{"compound": "Y3Au7Ga4", "space_group": "C2/m", "method": "r2SCAN", "ΔE_f [eV/atom]": -0.68}
{"compound": "Co2CuGe2", "space_group": "No. 51", "method": "r2SCAN", "ΔE_f [eV/atom]": -0.06}
{"compound": "BaZrTeO6", "space_group": "No. 163", "method": "HSE06", "ΔE_f [eV/atom]": -2.40}
{"compound": "CaRu2O6", "space_group": "No. 162", "method": "r2SCAN", "ΔE_f [eV/atom]": -1.66}
{"compound": "Cu2Mg(PO4)2", "space_group": "No. 1", "method": "r2SCAN+U+rVV10", "ΔE_f [eV/atom]": -2.15}
{"compound": "Cu2S", "space_group": "No. 96", "method": "B3LYP", "ΔE_f [eV/atom]": -0.28, "experiment": "Cu2S (chalcocite, P21/c): formation enthalpy = -79.5 kJ/mol (298.15 K)"}
{"compound": "ordered Hg0.5Cd0.25Zn0.25S", "space_group": "No. 121", "method": "r2SCAN", "ΔE_f [eV/atom]": -0.54}
{"compound": "FeCrTeO6", "space_group": "No. 102", "method": "r2SCAN", "ΔE_f [eV/atom]": -1.66}